{"compound": "CoCu2Al4", "space_group": "#166", "method": "SevenNet-0 (machine-learned potential)", "volume [Å³/atom]": 13.8}
{"compound": "In2Ga3Al3N8", "space_group": "R3m", "system": "Cd substituting for Al (site 1 of 3), 16.7% Cd", "method": "r2SCAN", "remark": "doubtful: the moment doesn't fit the electron count, so bands are partly filled on this k-mesh", "calculated widest gap near the Fermi level [eV]": 1.112, "calculated gap between filled and empty levels [eV]": 0.000}
{"compound": "(11-20) HfPt2O6 surface", "space_group": "#162", "system": "thickness t = 10.4 Å", "method": "vdW-DF3-opt2", "ionization energy [eV]": 6.48}
{"compound": "Co3PdNi", "space_group": "#63", "method": "BEEF-vdW", "density of states within about 0.4 eV of the Fermi level [states/eV per atom]": 0.974, "spin polarisation near the Fermi level [%]": -65.50, "largest spin moment on one atom [μB]": 1.768}
{"compound": "(11-20) C40 niobium disilicide surface", "system": "thickness t = 6.4 Å", "experiment": "NbSi2 (P6222): work function = 4.18 eV (298 K)", "method": "r2SCAN", "work function [eV]": 4.21}
{"compound": "GaAl6As6Sb", "space_group": "R3m", "system": "neutral Sb-on-As antisite (site 1 of 6), 42-atom cell", "method": "Hartree-Fock", "calculated widest gap near the Fermi level [eV]": 6.301, "calculated gap between filled and empty levels [eV]": 6.301}
{"compound": "Co4Ni8Cu", "space_group": "C2/m", "system": "(100) surface, 3.9 Å film", "method": "PBEsol", "density of states within about 0.2 eV of the Fermi level [states/eV per atom]": 1.436, "spin polarisation near the Fermi level [%]": -79.56, "largest spin moment on one atom [μB]": 1.973}
{"compound": "Ti5S4", "space_group": "#87", "system": "substitutional selenium impurity at the sulfur site, substitution level 1/12", "method": "vdW-DF-cx", "remark": "doubtful: it includes the strain energy of another functional's geometry", "substitution energy [eV]": 0.77}
{"compound": "AgSeO3", "system": "neutral oxygen vacancy (3-fold site) in a sheet, calculated in a cell of 20 atoms", "method": "HISS", "density of states within about 0.4 eV of the Fermi level [states/eV per atom]": 0.247}
{"compound": "Ta3W", "space_group": "#166", "system": "neutral tantalum antisite on the tungsten site, calculated in a cell of 32 atoms", "method": "PBEsol", "density of states within about 0.4 eV of the Fermi level [states/eV per atom]": 1.060}
{"compound": "Ti2CoAl2", "space_group": "#107", "system": "neutral aluminum vacancy (12-fold site), calculated in a cell of 25 atoms", "method": "r2SCAN+rVV10", "density of states within about 0.4 eV of the Fermi level [states/eV per atom]": 0.855}
{"compound": "RbCuC2", "space_group": "P42/mmc", "system": "neutral C vacancy, 32-atom cell", "method": "PBEsol", "net spin moment of the cell [μB]": 2, "largest spin moment on one atom [μB]": 0.906}
{"compound": "La6ZnBi2", "space_group": "#189", "method": "PBEsol", "density of states within about 0.4 eV of the Fermi level [states/eV per atom]": 1.296}
{"compound": "Sr12Ag2MgIn", "space_group": "Cmmm", "method": "r2SCAN", "formation energy [eV/atom]": -0.12}
{"compound": "YSc3Cu4", "space_group": "#123", "system": "neutral scandium vacancy (site 2 of 3), relative to the pure elements, supercell of 32 atoms", "method": "PBEsol", "formation energy [eV]": 1.95}
{"compound": "Rb4Mg2IClBr6", "space_group": "C2/m", "method": "r2SCAN", "mean electron effective mass [m_e]": 0.37}
{"compound": "HfZrMnFe", "space_group": "F-43m", "system": "neutral Zr-on-Hf antisite, 32-atom cell", "method": "PBEsol", "mean outward shift of the defect site's first shell of neighbours [Å]": 0.005, "largest shift of a host atom [Å]": 0.008}
{"compound": "Na4Ag2PSb", "space_group": "#38", "system": "substitutional germanium impurity at the antimony site, substitution level 1/4", "method": "r2SCAN+D3(BJ)-ATM", "net spin moment of the cell [μB]": 1, "largest spin moment on one atom [μB]": 0.248}
{"compound": "(001) zirconium monogermanide surface", "space_group": "#62", "system": "thickness t = 5.4 Å", "method": "r2SCAN+SOC", "work function [eV]": 4.04}
{"compound": "anti-ThCr2Si2-type La2BiO2", "system": "substitutional titanium impurity at the lanthanum site, substitution level 1/10", "method": "r2SCAN", "density of states within about 0.4 eV of the Fermi level [states/eV per atom]": 0.242}
{"compound": "MnSeF", "space_group": "#156", "method": "HSE06", "largest spin moment on one atom [μB]": 4.306}
{"compound": "TiTaV2O6", "space_group": "R3", "system": "neutral Li interstitial, 40-atom cell, from the pure elements", "method": "PBEsol", "formation energy [eV]": -0.48}
{"compound": "(001) Ta3Mo surface", "space_group": "#74", "system": "thickness t = 9.2 Å", "method": "HSE06", "calculated band gap [eV]": 0.00}
{"compound": "Fe2Al3", "space_group": "I4/mmm", "system": "(001) surface, 14.2 Å film", "method": "PBEsol", "mean distance to the nearest neighbour [Å]": 2.415, "distance between the film's outermost nuclei [Å]": 12.38, "shortest distance between two atoms [Å]": 2.378}
{"compound": "TiSiSb", "space_group": "#129", "method": "PBEsol", "formation energy [eV/atom]": -0.57}
{"compound": "Cr3Si-type Mo3Pt", "system": "substitutional iron impurity at the molybdenum site, substitution level 1/24", "method": "MS0", "density of states within about 0.4 eV of the Fermi level [states/eV per atom]": 0.957, "spin polarisation near the Fermi level [%]": -1.96, "net spin moment of the cell [μB]": 1.562, "largest spin moment on one atom [μB]": 2.311}
{"compound": "Ni8Cu", "space_group": "I4/mmm", "method": "AM05", "net magnetic moment [μB/atom]": 0.51}
{"compound": "CsCl-type ruthenium monosilicide", "space_group": "#221", "system": "substitutional iridium impurity at the ruthenium site, substitution level 1/16", "method": "PBEsol", "density of states within about 0.4 eV of the Fermi level [states/eV per atom]": 0.226}
{"compound": "Sc7Hf2", "space_group": "#162", "method": "PBEsol", "elastic constant C33 [GPa]": 113.2, "elastic constant C44 [GPa]": 23.24, "Poisson's ratio (Hill average)": 0.299}
{"compound": "Fr2NaFeCl6", "space_group": "#225", "system": "substitutional titanium impurity at the iron site, substitution level 1/4", "method": "MS1", "remark": "doubtful: it includes the strain energy of another functional's geometry", "substitution energy [eV]": -3.77}
{"compound": "Cs4KH5", "space_group": "#166", "method": "GAM", "remark": "doubtful", "hole mass (harmonic mean over directions) [m_e]": 0.789}
{"compound": "Sc2IrCu", "space_group": "#123", "system": "neutral scandium antisite on the iridium site, calculated in a cell of 32 atoms", "method": "HSE06", "density of states within about 0.4 eV of the Fermi level [states/eV per atom]": 0.476}